| crystal | symmetry | theory | theoretical band gap [eV] |
|---|---|---|---|
| orthorhombic Al5IrNiCo2Ru | Amm2 | DFT (PBEsol) | 0.00 |